ScZr4Al (space group Cmmm)
functional: HSE06
computed band gap: 0.0 eV

SnGeSiO6 (space group P312), (0001) in-plane biaxial strain of -3%
functional: HSE06
computed band gap: 4.8 eV